HSE06 gives KHCl2 (C2/m) a calculated band gap of 6.59 eV.

r2SCAN predicts that HgIn2PbCl4 (C2/m) has a calculated band gap of 1.36 eV.

N12-SX predicts that Nb₂Ta₂SeS₁₁ (Pm) has a calculated band gap of 0.37 eV.

HSE06 predicts that TlAg₂AsS₄ (I222) (remark: doubtful) has a calculated band gap of 2.15 eV.

sX-LDA gives In₄S₃Se₃ (Pm) a calculated band gap of 0.88 eV.

r2SCAN+SOC gives a (110) slab of GaZnIrTi (F4̄3m) (8.6 Å slab) a calculated band gap of 0.00 eV.

HSE06 gives Ni₂CaO₅ (Pmmn) (remark: doubtful) a calculated band gap of 1.34 eV.

HSE06 gives TiErSi (P4/nmm) a calculated band gap of 0.00 eV.

HISS predicts that a (112̄0) slab of CoSnMgF₆ (P312) (5.3 Å slab) has a calculated band gap of 5.94 eV.

HSE06 gives a (112̄0) slab of Pt₆Ba₂GeAs (R3̄m) (10.0 Å slab) a calculated band gap of 0.00 eV.

HSE06 gives L21 GaNi₂Ta a calculated band gap of 0.00 eV.

r2SCAN predicts that NbVO₄ (I4₁/a) has a calculated band gap of 0.61 eV.

LDA gives MnTe4 (P4/mcc) (remark: not the ground state) a calculated band gap of 0.00 eV.

PBEsol predicts that Ti₈Si (I4/mmm) has a calculated band gap of 0.00 eV.

r2SCAN gives a (010) film of Sc3In2Se6 (about 12 Å thick (on the ordered crystal's own axes), with Ga for the outermost In) a calculated band gap of 0.00 eV.

r2SCAN predicts that a (110) slab of CuRuMo₂ (P4mm) (9.0 Å slab) has a calculated band gap of 0.00 eV.

PBEsol gives Zn₂MgSSe₂ (P3m1) a calculated band gap of 1.42 eV.

PBEsol gives a (101) slab of InZn₂Hf₃ (approximately 12 Å in thickness, {301}-oriented with respect to the parent tetragonal axes) a calculated band gap of 0.00 eV.

r2SCAN gives a (010) slab of CdTlRbSe₂ (C2/m) (6.6 Å slab) a calculated band gap of 1.89 eV.

PBEsol predicts that a (112̄0) slab of Zn₂Cd₃S₂Te₃ (R3m) (8.5 Å slab) has a calculated band gap of 1.55 eV.

HSE06 predicts that a (101) slab of Sc₃Y₄ (I4/mmm) (13.6 Å slab) has a calculated band gap of 0.00 eV.

HSE12+SOC predicts that a (110) slab of ZnMoZrHf (P4mm) (11.9 Å slab) has a calculated band gap of 0.00 eV.

SOGGA predicts that the (001) surface of NiBi2O6 (P42/mnm) (4.9 Å film) has a calculated band gap of 0.00 eV.

HSE06@PBE gives a (100) slab of lithium stannate (Li₂SnO₃) (Cmc2₁) (15.1 Å slab) a calculated band gap of 3.85 eV.